beta-Ga2O3 (010) (clean surface), N atom (bonded to O of the surface) of reacted NF3 (split into NO (with O from the slab, with no bond to the surface) and 3 × F (on Ga)), adsorbed at a surface density of 0.73 × 10¹⁴ per cm² by r2SCAN on r2SCAN+rVV10 geometries (remark: the surface is metastable, as it has a lower form; other products may be lower; less sure, as electrons probably drifted into a level that the hole pulls down) -> net Bader charge of the core-ionized nitrogen atom, core-hole charge included 0.16 e, number of electrons gained by the adsorbate on core-hole formation from Bader analysis, which overestimates the charge transfer 1.69
gallium zinc oxide (amorphous, 1 Ga per 1 Zn), Zn atom (bonded to 5 O; 3.67 Å from the defect) at an O vacancy with one H 2.8 Å away (charge -1; as H on metal; the missing O was bonded to 2 Ga and 1 Zn; the metals nearest to the vacant site are Ga at 1.5 Å, Zn at 1.9 Å, Ga at 2.1 Å, Zn at 3.3 Å and Ga at 3.4 Å) by HSE06 on r2SCAN geometries (remark: such values missed their lab check; a learned potential made the glass; metals trap two of the electrons) -> ⁶⁷Zn quadrupolar coupling constant C_Q 35.3 MHz
SiH3SiHSiH3 adsorbed on Si-terminated MnP-type RhSi(011) (axes b < a < c) precovered with 4.4 PF3 per nm², in-plane cell area 1.58 nm² by rev-vdW-DF2 (remark: an adsorbed state may be short-lived) -> net atoms-in-molecules (AIM) charge of the adsorbate 0.10 e, adsorption-induced work function shift Δφ -0.17 eV, wavenumber of the stiffest harmonic adsorbate mode 2194 1/cm
decomposition of adsorbed RhH(CO)4 to adsorbed RhH(CO)3 and CO over the rhodium (111) surface with 7.9 preadsorbed CO per square nanometer, in-plane cell area 1.01 nm² by optB88-vdW//rev-vdW-DF2 (remark: the same calculation in rev-vdW-DF2 missed its lab check on clean surfaces' barriers; the saddle has no imaginary mode on a rigid slab; the top lies below the separated reactants or products) -> transition-state energy referenced to the vapor-phase reactant -2.67 eV, transition-state energy relative to that on the clean surface, both referenced to the gas phase 0.69 eV
bare Mo(110), band of the twist of CH2 bonded to C and Ru (mixed with the rock of CH2 bonded to C and Ru; the higher in wavenumber of 2 such; one mode per cell) at the reacting site after the step Ru(dmbd)(CO)3 → Ru(dmbd)(CO)2* + CO* (dmbd = 2,3-dimethylbutadiene), 1.1 nm² cell by PBEsol (remark: not checked against measurements; the product may have lower forms) -> IR intensity per cell with the field normal to the surface 0.1 km/mol
SiO2(101) (α-cristobalite, 4.9 single silanols/nm²), band of the bend of CH bonded to two C and Hf (the 2nd highest in wavenumber of 6 such; 2 modes per cell) at the reacting site after the step O-H* + HfCp2Me2 → O-Hf(C5H5)2Me* + CH4, in-plane cell area of 1.6 nm² by rev-vdW-DF2 (remark: such values missed their lab check in r2SCAN+rVV10; the product may have lower forms) -> intensity-weighted harmonic frequency ΣI_iω_i/ΣI_i 1242 1/cm
β-Si3N4(0001) (6.0 NH2/nm², 6.0 NH/nm²), N atom (in C2H10N3Si; bonded to 2 H and N) of the adsorbed product of the step N-SiH(NMe2)2* + N2H4 → N-SiH(NMe2)(NHNH2)* + HNMe2 (earlier: SiH(NMe2)3 binds at N-H and loses NMe2 as HNMe2), adsorbed at a surface density of 0.67 × 10¹⁴ per cm² by HSE06 ΔSCF on r2SCAN+rVV10 geometries (remark: its lab check passed, but had no case like this; the product may have lower forms) -> E_B(N 1s) (adsorbate-free surface E_vac = 0, calibrated to one experimental line) 403.82 eV, ΔBE(N 1s) vs. the substrate peak 3.38 eV
bilayer of GaSe-type GaInS2 (S-Ga-In-S from the bottom) in AbbA CaaC stacking, stacking written from the bottom layer up, anion sites capitalized by rev-vdW-DF2 (remark: not checked against measurements) -> ΔE_stack w.r.t. AbbA BccB 3.99 meV per unit cell, vertical separation between the closest atomic planes of neighboring layers 3.038 Å, change in electrostatic potential from the bottom vacuum to the top vacuum -634.4 mV, interlayer shear mode of rigid layers 14.9 1/cm, layer-breathing mode (LBM) frequency for rigid layers 28.1 1/cm
a free-standing (111) film of 5 cation layers cut from polar orthorhombic (Pca21) Hf0.5Zr0.5O2, polar axis c, Hf and Zr in alternate planes, with 1 × (O added as a peroxide) on each face per 45 Å² cell by r2SCAN on r2SCAN+rVV10 geometries (remark: not checked against measurements; it may have no barrier to the lower form; only metastable) -> vacuum-level shift on going from the negatively to the positively polarised face -1.89 eV
sphalerite-type Al0.67Sc0.33N with P on 4.17% of the anion positions, unstressed, disorder represented by a single Al32Sc16P2N46 quasirandom cell by r2SCAN+rVV10 (remark: not checked against measurements) -> lattice parameter a 4.574 Å
Ge(100)-(2×1):Cl with Cl–Ge–Ge–Cl dimers, N atom (in C8H24HfN4; bonded to 2 C and Hf, and to Ge of the surface) of reacted Hf(NMe2)4 (turned into C8H24ClHfN4 (with Cl from the slab, on Ge)), adsorbed at a surface density of 0.78 × 10¹⁴ per cm² by PBEsol ΔSCF on r2SCAN+rVV10 geometries (remark: not checked against measurements; other products may be lower) -> shift of the nitrogen 1s binding energy from that of nitrogen bonded to 2 C and one Hf in tetrakis(dimethylamino)hafnium vapour 1.28 eV
amorphous multicomponent oxide with In, Ga and Zn cations in a mole ratio of 1:1:2, O atom (of a hydroxyl; neighbours Zn at 1.99 Å (which has 4 O), Zn at 2.14 Å (5 O), In at 2.26 Å (5 O); H at 0.989 Å; 0.99 Å from the defect) at interstitial H (charge -1; as a hydroxyl; nearest metals Zn at 2.5 Å, Zn at 2.6 Å, Zn at 2.6 Å, Zn at 2.6 Å and In at 2.7 Å) by LAK ΔSCF on r2SCAN geometries (remark: a learned potential made the glass; it may ionize in a larger cell; metals trap two of the electrons, and in HSE06 such forms are almost never as stable as charge +1; includes a lasting rearrangement of the glass; without the cell's charged background, about 0.2 eV higher per unit of positive charge) -> core-electron binding energy shift ΔCEBE of O 1s from the O mean in the defect-free film 0.65 eV
zinc-blende GaSb (space group F-43m), Ag on Ga's site by r2SCAN+rVV10 with HSE06 band edges (remark: a further charge may be stable) -> upper limit of the stable charge-state range 0.00 e, lower limit of the stable charge states -2 e
gaseous GeF3Br, name: bromotrifluorogermane by binary-encounter-Bethe (BEB) theory on Hartree-Fock orbitals with an ωB97M-V threshold (remark: this method missed its lab check) -> maximum of the total ionization cross section σ_ion(E) for electron collisions 8.33 Å²
bare monoclinic HfO2(-111), surface Hf atom (bonded to 6 O, and to O of the adsorbate; 0.9 Å below the adsorbate-free surface's top heavy atom; one of 2 alike) beside intact adsorbed CoCp(CO)2, coverage 0.76 per nm² by PBEsol ΔSCF on r2SCAN+rVV10 geometries (remark: its lab check passed, but had no case like this; its calibration, in a metal, may not carry over; less sure, as electrons probably drifted into a level that the hole pulls down; less sure for a transition metal in a compound) -> E_B(Hf 4f7/2) (adsorbate-free surface E_vac = 0, calibrated to one experimental line) 21.27 eV
Mo/Si-terminated tetragonal MoSi2(110) with one Mo atom at 4.6 Å depth replaced by S, S moves off-site on relaxation by RPBE on rescaled rev-vdW-DF2 geometries (remark: the same calculation in rev-vdW-DF2 missed its lab check on pure metals) -> reaction energy for substituting S for Mo, consuming H2S(g) and releasing H2(g) and Mo(s) 5.29 eV
AlN, defect pair of O replacing N and O replacing N, q = +1, S = 1/2, approximate Cs symmetry by HSE06 (remark: this charge is never the stable one) -> total aluminum spin population 0.58 electrons, total nitrogen spin population 0.23 electrons, total oxygen spin population 0.19 electrons
reaction Al(dmap)Cl2* → AlCl2* + dmap* on Al/Cu-terminated η2-CuAl(001) (axes b < c < a), dmap: 1-dimethylamino-2-propoxide by harmonic transition-state theory on rev-vdW-DF2 (remark: this method missed its lab check on barriers; the surface itself rearranges; DFT didn't follow the whole path) -> log10 of the rate constant of the forward reaction in s⁻¹ at 200 °C 3.1, log10 of the rate constant of the forward reaction in s⁻¹ at 300 °C 4.9, log10 of the rate constant of the forward reaction in s⁻¹ at 400 °C 6.1, log10 of the reverse rate constant in s⁻¹ at 300 °C, per site at unit coverages 7.4, reactive sticking coefficient at 300 °C (log10) 0.0
the transition state for diffusion of S into the Si-terminated TaSi2(10-12) surface, 1.0 S atoms/nm², between its most stable site on the surface and that up to 2.15 Å deep by rev-vdW-DF2 -> height h of S above the top atoms of the bare surface -1.83 Å, r(S–nearest Si) 2.26 Å, r(S–nearest Ta) 2.35 Å, Bader charge of the sulfur atom -1.28 e
bare CoSi2(111), ending in a Si-Co-Si trilayer, ordered monolayer of the amine C10H6F17N (R-NH2 → RNH2*, R = 1H,1H,2H,2H-perfluorodecyl) by rev-vdW-DF2 (remark: this kind of calculation missed its lab check) -> packing density with the lowest energy per molecule among 2.34, 2.73 and 3.28 2.34 molecules/nm²
bare Ru(0001), band of the antisymmetric C-H stretch of CH3 bonded to N (2 modes per cell) at the reacting site before the step NMe2* → NMe* + CH3* (earlier: NMe2 is adsorbed alone), 1.0 nm² cell by r2SCAN+rVV10 (remark: not checked against measurements) -> IR intensity per cell with the field normal to the surface 0.0 km/mol
Pd(111) (clean surface), surface Pd atom (bonded to H and 9 Pd, and to Si of the adsorbate; 0.1 Å above the adsorbate-free surface's top heavy atom) beside reacted SiH4 (split into SiH (on Pd) and 3 × H (on Pd)), adsorbed at a surface density of 0.95 × 10¹⁴ per cm² by r2SCAN on r2SCAN+rVV10 geometries (remark: other products may be lower) -> Q_Bader of Pd (ground state) -0.33 e, net Bader charge of the core-ionized palladium atom, core-hole charge included -0.05 e
melt-quenched amorphous InGaZnO4 (quench rate 270 K/ps), O atom (neighbours Ga at 1.86 Å (which has 4 O), Zn at 2.01 Å (4 O), Zn at 2.06 Å (4 O), In at 2.43 Å (4 O); 5.17 Å from the defect) at an O vacancy holding one H (charge 0; as H on metal; the missing O was bonded to 2 In and 2 Zn; nearest metals Zn at 1.7 Å, Zn at 1.8 Å, Ga at 2.7 Å, In at 2.7 Å and Ga at 3.3 Å) by HSE06 on r2SCAN geometries (remark: a learned potential made the glass; it may ionize in a larger cell; this form is never the stable one in HSE06) -> local s spin magnetization inside the PAW sphere 0.012 electrons, p component of the local spin magnetization in the PAW sphere 0.058 electrons
As replacing Al near the interface between an Al2O3 overlayer and cation-terminated In0.5Ga0.5As(001), 1.5 Å into the amorphous Al2O3 from interface 1, the upper cation-terminated (001) face of In0.5Ga0.5As against Al2O3, at a site bonded to 4 O by HSE06 (remark: one site in one model; this method missed its lab check) -> isotropic HFCC (115In) of the atom with the largest spin population, charge state -1 6894.2 MHz
W (space group Im-3m), random substitution of tungsten by indium, mean over directions with stationary atoms, 12.0 defects for every 100 sites of the host lattice by PBEsol + Kubo-Greenwood (remark: spin-orbit coupling, which is left out, would probably raise it) -> residual electrical resistivity 141 μΩ cm, residual electrical resistivity normalized by defect concentration 12 μΩ cm per % of sites
polar orthorhombic ZrO2 (No. 29) with 3.12% of the anions replaced by N and 1.56% of the O sites vacant to balance charge, (001) film, in-plane strain +2% (biaxial), Zr32O61N2 cell, uniform P → −P via Pbcm, O ions crossing cation planes by PBEsol (remark: not checked against measurements) -> ferroelectric switching barrier 154.8 meV per formula unit, end-point energy difference of the switching path (final minus initial) at fixed dopant arrangement 15.6 meV per formula unit, spontaneous polarisation along c, taken as half the switched charge 68.7 μC/cm2
Te-doped AlN (P63mc, 2.78% of N sites substituted, 1.3×10²¹ cm⁻³), periodic array of neutral dopants, at the undoped r2SCAN lattice, site symmetry m by r2SCAN (remark: not checked against measurements) -> average first-shell distance around tellurium 2.416 Å, minimum nearest-neighbor bond length d_min of Te 2.381 Å, largest distance from Te to a nearest neighbor 2.466 Å, shift of Te away from its nominal lattice site 0.13 Å, magnetic moment per impurity atom 1 μ_B, average bond length of the replaced host atom before doping 1.891 Å
GaN(10-10), bare before modification, with each of 3.0 N per nm² replaced by 3 Br, surface area of 0.99 nm² per cell by RPBE//r2SCAN+rVV10 (remark: a rebuilt layer, which a real surface needn't reach) -> vacuum-level shift ΔE_vac from the unmodified surface, with the slab-interior potential as reference 1.08 eV
AlN (wurtzite), Ca content 8.33% and Hf content 8.33% of cation sites, (0001)-oriented film at -2% epitaxial strain, biaxial, one Al40Ca4Hf4N48 special quasirandom structure, uniform switching through the hexagonal layered (h-BN-type) phase by LDA (remark: not checked against measurements) -> ferroelectric switching barrier 480.7 meV per formula unit, end-point energy difference of the switching path (final minus initial) at fixed dopant arrangement 17.4 meV per formula unit, spontaneous polarisation along c, taken as half the switched charge 134.7 μC/cm2
interstitial H near the interface of SiO2 on Si(110), 4.4 Å into the amorphous SiO2 from interface 1, bonded to 1 O at charge +1, bonded to 1 Si at charge -1 by HISS (remark: one site in one model; shallow levels aren't counted; its rebonding leaves an atom further out short of a bond; its depth differs with its charge) -> stable defect charge at E_F − E_V = 0, with E_V that of Si 1 e, charge state of lowest formation energy at the Si conduction band minimum -1 e
the gas-phase dissociative ionization e⁻ + SiCl(NMe2)3 → SiCl(NMe2)2 + NMe2⁺ (rearranged) + 2 e⁻ by r2SCAN-D4//ωB97X-D3(BJ) (remark: not checked against measurements) -> thermochemical threshold at 0 K 9.79 eV
Y–O bond cleavage in YCl2(H2O)-OY(OH)2(H2O) (a cluster model of Y2O3) by HF2⁻ in aqueous solution, 3 addl. explicit H2O, 1 M etchant, alt. path (not lowest found), ligand association at the metal first by PBE0-D3(BJ)/SMD//B3LYP-D4 (remark: this method missed its lab check; the metal has fewer neighbors than in many solids, so may react far more easily than its film; the metal may hold too few waters; ωB97M-V's barriers on metals are below measured ones; forms with a further bridge, which can be much lower, were left out) -> largest free energy barrier at 25 °C measured from the reactants or any preceding minimum 57.0 kJ mol⁻¹